Calculated properties

Fe$_{2}$Mn (Cmcm, No. 63) by DFT (r2SCAN) => maximum integrated spin magnetization within an atomic sphere 3.51 μ_B